DFT results

Task: estimate the DFT-HSE06 result for uranium monobismuthide (space group Fm-3m).
Answer: magnetic moment per atom 1.50 μ_B/atom

Task: estimate the DFT-HSE06 result for the Ag_Cu defect in 3R-YCuO2 (1 in 7).
Answer: calculated largest energy gap near the Fermi level 3.967 eV and calculated E_LUMO − E_HOMO 3.967 eV
As measured, undoped YCuO2 (phase not stated) has an optical gap of 3.5 eV.

Task: estimate the DFT-r2SCAN result for the As_S defect in ordered AgInS0.5Te1.5 (space group C2) (1 in 4).
Answer: a-axis length 14.02 Å, b-axis lattice constant 6.361 Å, c lattice constant 6.309 Å, mean dopant–neighbour distance over the 4 closest atoms 2.573 Å and ΔV/V (per-atom volumes) 0.415 %

Q: What does r2SCAN+rVV10 give for the V_Ga[0] defect (site 1 of 3) in ordered Sc0.25In0.375Ga0.375N (space group Cm) (32-atom cell, from the pure elements) (remark: doubtful: it includes the strain energy of another functional's geometry)?
A: The formation enthalpy is 6.86 eV.

Q: What does DFT-HSE06 give for SrMgIn2Al (space group I-4m2)?
A: The electronic density of states near the Fermi level (within about 0.4 eV) is 0.219 states/eV per atom.

Task: estimate the HSE12 result for Y2PdGe(010) surface (space group Amm2) (3.9 Å film).
Answer: electron affinity (EA) 1.81 eV

Task: estimate the DFT (LDA) result for the Ga_B defect in ditungsten boride (space group I4/mcm) (1 in 8).
Answer: ΔE_sub 2.28 eV

Q: What does rev-vdW-DF2 give for Te3SeO8 (space group Pm) (remark: doubtful)?
A: The average electron effective mass is 0.91 m_0.

Q: What does DFT-r2SCAN give for the V_Si[0] defect in ordered TiSi0.5Ge1.5 (space group C222) (36-atom cell)?
A: The electronic density of states near the Fermi level (within about 0.4 eV) is 0.445 states/eV per atom.

Q: What does DFT-PBEsol give for the (110) surface of Hf2RuZn (space group P4/mmm) (13.6 Å film)?
A: The work function is 4.30 eV.

Q: What does DFT-HSE06 give for MgSbSe2I (space group C2/m)?
A: The a-axis length is 13.54 Å, the b-axis lattice constant is 4.038 Å, the c lattice constant is 10.37 Å, the theoretical density is 5.052 g/cm3, the mean nearest-neighbour distance is 2.693 Å and the angle between the a and c axes of the conventional cell is 91.66 deg.

Q: What does WC give for the V_Cl[0] defect (site 2 of 2) in Rb4HCl2Br (space group P2/m) (32-atom cell)?
A: The net spin magnetization integrated over the cell is 1 Bohr magnetons and the maximum spin magnetic moment on a single atom is 0.119 Bohr magnetons.

Task: estimate the optB88-vdW result for a neutral La interstitial in La2Te5 (space group Cmcm) (28-atom cell) (remark: doubtful: the cell, or its vacuum, may be too small for this result).
Answer: electronic density of states near the Fermi level (within about 0.4 eV) 0.294 states/eV per atom

Q: What does DFT-r2SCAN give for LaY3Si4 (space group Cm)?
A: The ΔH_f is -0.85 eV/atom.

Task: estimate the PET-OMat-S (machine-learned potential) result for Sr3Au4Cu2 (space group C2/m).
Answer: lowest optical phonon frequency at Γ (imaginary shown as negative) 40.25 cm-1

Task: estimate the N12 result for the Pb_Ge defect (next to 2 Ge, 4 Hf and 3 Zr) in ordered Hf0.5Zr0.5Ge (space group Pmc2_1) (1 in 16).
Answer: electronic density of states near the Fermi level (within about 0.4 eV) 0.327 states/eV per atom

Task: estimate the DFT-HSE06 result for Al8P5BiAs2 (space group Pm).
Answer: calculated VBM–CBM gap 0.74 eV

Q: What does PBEsol+DMFT give for a (100) film of CaCo4As2 (about 14 Å thick (on the ordered crystal's own axes), with P for the outermost As)?
A: The calculated VBM–CBM gap is 0.00 eV.

Q: What does HSEsol give for SrFeB(100) surface (space group P4/nmm) (9.2 Å film)?
A: The electronic density of states near the Fermi level (within about 0.2 eV) is 0.337 states/eV per atom, the spin polarization P close to the Fermi level is 2.13 % and the maximum spin magnetic moment on a single atom is 2.272 Bohr magnetons.

Q: What does DSH give for the Y_In defect in delafossite silver indium oxide (1 in 7)?
A: The calculated largest energy gap near the Fermi level is 2.620 eV and the calculated E_LUMO − E_HOMO is 2.620 eV.
In the lab, undoped AgInO2 (α, delafossite, R-3m) shows a band gap of 1.9 eV.

Q: What does DFT-r2SCAN give for YTa7Se4 (space group Amm2) (middle pair)?
A: The electronic density of states near the Fermi level (within about 0.4 eV) is 0.553 states/eV per atom.

Q: What does DFT-HSE06 give for the V_Te[0] defect (site 5 of 6) in ordered Cd0.375Zn0.625Te (space group Pmm2) (32-atom cell, from the pure elements) (remark: doubtful: it includes the strain energy of another functional's geometry)?
A: The formation enthalpy is 2.84 eV.

Q: What does DFT-HSE06 give for ordered In0.4Al0.6P0.6As0.4(010) surface (space group Cm) (4.0 Å film)?
A: The calculated smallest direct gap is 2.768 eV.

Task: estimate the DFT-r2SCAN result for Al3Ga5N4P4 (space group P1).
Answer: ΔH_f -0.60 eV/atom

Task: estimate the DFT-HSE06 result for Mn3Co7(101) surface (space group P4/mmm) (7.2 Å film) (remark: not the ground state; doubtful: it includes the strain energy of another functional's geometry).
Answer: E_surf 2.01 J/m2

Task: estimate the DFT-HSE06 result for Sn substituting for Si in SrTiSi2O7 (space group Cmcm) (1 in 8).
Answer: calculated largest energy gap near the Fermi level 4.922 eV and calculated E_LUMO − E_HOMO 4.922 eV

Q: What does HISS give for Rh2AgZn3 (space group P4/mmm)?
A: The electronic density of states near the Fermi level (within about 0.4 eV) is 0.189 states/eV per atom.

Task: estimate the DFT (LDA) result for the Mn_Sc defect (site 2 of 3) in ordered Sc0.75In0.25N (space group Pmmn) (1 in 12) (remark: doubtful: it includes the strain energy of another functional's geometry).
Answer: ΔE_sub 4.33 eV

Q: What does DFT-HSE06 give for Na2Li2CaBi2 (space group R-3m)?
A: The calculated smallest direct gap is 0.895 eV.

Q: What does DFT-PBEsol give for the V_Cu[0] defect (site 2 of 2) in La2Cu3Ge (space group Fmmm) (36-atom cell)?
A: The electronic density of states near the Fermi level (within about 0.4 eV) is 0.710 states/eV per atom.

Q: What does DFT-HSE06 give for KCaSbI6(11-20) surface (space group P312) (11.8 Å film)?
A: The calculated VBM–CBM gap is 2.75 eV.

Task: estimate the DFT-HSE06 result for Sr2Sc2CuAgTe6 (space group Amm2).
Answer: E_mix (ref. SrScCuTe3 and SrScAgTe3, both Cmcm) 1.035 meV atom⁻¹